Simulation summary

Within PET-MAD (a learned potential), the Si⁰ → Si²⁺ → O hop of Ne in Si(110)/SiO2 interface model C (entry 10, d_Si-Si = 2.40 Å, θ_Si-O-Si = 135°) is found to have a defect formation energy E_form, taking the atom in crystalline silicon as the reference of -2.66 eV and a migration energy barrier of 0.0128 eV.
Within PET-MAD (a learned potential), the silicon migration pathway O–Si(IV)–O at the interface between (001) silicon and SiO2 (model A, around site 32, 167° and 165° Si–O–Si angles) is found to have a defect formation energy E_form, taking the atom in crystalline silicon as the reference of 4.66 eV and a reaction energy ΔE for the diffusion step of 0.254 eV.